An O atom (neighbours Ga at 1.98 Å (which has 5 O), In at 2.08 Å (4 O), In at 2.16 Å (6 O), In at 2.32 Å (7 O); 4.0 Å from the defect) at an O vacancy (charge +2; the missing O was bonded to 1 In, 2 Ga and 1 Zn; nearest metals Ga at 2.2 Å, Ga at 2.2 Å, In at 2.3 Å, Zn at 2.7 Å and In at 3.3 Å) in amorphous-phase InGaZnO$_{4}$ (1 eV broadening, energy scale calibrated to ZnO's measured peak) was studied in LAK with a full core hole on r²SCAN geometries (remark: not checked against measurements; a learned potential made the glass), where its O K-edge absorption cross section at the 1st of 2 peaks equals 1.04 Mb and its cross section at the 2nd of 2 maxima in the O K-edge NEXAFS equals 0.66 Mb.